Compound & Symmetry & System & Functional & Remark & Result \\
\hline
monoclinic Al$_{2}$InAs$_{3}$ & Cc & Mg-for-In substitution (Mg$_\text{In}$) & r²SCAN+rVV10 with HSE06 band edges & - & acceptor level (0/1-) above E$_{v}$ 0.04 eV; acceptor level (0/1-) below E$_{c}$ 1.99 eV \\
tetragonal La$_{4}$Si$_{2}$O$_{7}$S$_{3}$ & I4$_{1}$/amd & Zr-for-La substitution (Zr$_\text{La}$), Wyckoff position 16h (0, 0.01, 0.34) & r²SCAN with HSE06 band edges & - & donor level (1+/0) above E$_{v}$ 2.76 eV; donor level (1+/0) below E$_{c}$ 0.98 eV; acceptor level (0/1-) above E$_{v}$ 2.96 eV; acceptor level (0/1-) below E$_{c}$ 0.78 eV \\
monoclinic ordered Hf$_{0.5}$Zr$_{0.5}$O$_{2}$ & Pc & Y-for-Zr substitution adjacent to a Sc-for-Hf substitution (Y$_\text{Zr}$–Sc$_\text{Hf}$), atomically ordered alloy & PBE0 & the host may rearrange around Sc_Hf–Y_Zr(+1) & donor level (1+/0) above E$_{v}$ 1.10 eV \\
RhGeTe3 & R-3 & Sb on Te's site & r²SCAN+rVV10 with HSE06 band edges & - & acceptor level (0/1-) above E$_{v}$ 0.08 eV; acceptor level (0/1-) below E$_{c}$ 0.52 eV \\
rutile SnO$_{2}$ & P4$_{2}$/mnm & Zn-for-Sn substitution adjacent to an Al-for-Sn substitution (Zn$_\text{Sn}$–Al$_\text{Sn}$) & PBE0 & the host may rearrange around Al_Sn–Zn_Sn(-1) & double acceptor level (1-/2-) above E$_{v}$ 2.09 eV \\
tetragonal ordered PbZr$_{0.5}$Ti$_{0.5}$O$_{3}$ & P4mm & Al-for-Ti substitution (Al$_\text{Ti}$) & r²SCAN with HSE06 band edges & further charges may be stable & acceptor level (0/1-) above E$_{v}$ 0.42 eV; acceptor level (0/1-) below E$_{c}$ 3.05 eV \\
SrAl2Sb2O7 & R32 & Te on Sb's site & DD-RSH-CAM & - & donor level (1+/0) above E$_{v}$ 4.43 eV; donor level (1+/0) below E$_{c}$ 1.25 eV; acceptor level (0/1-) above E$_{v}$ 4.75 eV; acceptor level (0/1-) below E$_{c}$ 0.94 eV; double acceptor level (1-/2-) above E$_{v}$ 5.11 eV; double acceptor level (1-/2-) below E$_{c}$ 0.57 eV \\
chalcopyrite GaAgTe$_{2}$ & - & Ga on the Ag site (Ga$_\text{Ag}$) & hybrid DFT (HSE06) & further charges may be stable & transition level (2+/0) above E$_{v}$ 0.75 eV; transition level (2+/0) below E$_{c}$ 0.53 eV \\
R-Nb2O5 & C2/m & C on O's site, site 2a at 0 0 0 & DD-RSH-CAM & - & transition level (4+/3+) above E$_{v}$ 3.49 eV; transition level (4+/3+) below E$_{c}$ 1.54 eV; double acceptor level (1-/2-) above E$_{v}$ 4.34 eV; double acceptor level (1-/2-) below E$_{c}$ 0.69 eV \\
tetragonal Ga$_{2}$TeSe$_{2}$ & I4$_{1}$md & N-for-Se substitution (N$_\text{Se}$) & r²SCAN+rVV10 with HSE06 band edges & further charges may be stable & acceptor level (0/1-) above E$_{v}$ 0.69 eV; acceptor level (0/1-) below E$_{c}$ 1.83 eV \\
monoclinic V$_{2}$O$_{5}$ & C2/m & native vanadium interstitial & hybrid DFT (HSE06) & further charges may be stable & transition level (5+/3+) above E$_{v}$ 1.42 eV; transition level (5+/3+) below E$_{c}$ 1.71 eV; triple donor level (3+/2+) above E$_{v}$ 1.99 eV; triple donor level (3+/2+) below E$_{c}$ 1.15 eV; double donor level (2+/1+) above E$_{v}$ 2.68 eV; double donor level (2+/1+) below E$_{c}$ 0.46 eV \\
triclinic Ag3Cu3P2S8 & P1 & holmium on the silver site, site at 0.48 0.3 0.49, multiplicity 1, Wyckoff letter a & hybrid DFT (HSE06) & further charges may be stable; 4f levels left out & transition level (2+/0) above E$_{v}$ 1.21 eV; transition level (2+/0) below E$_{c}$ 1.12 eV; transition level (0/2-) above E$_{v}$ 2.18 eV; transition level (0/2-) below E$_{c}$ 0.16 eV \\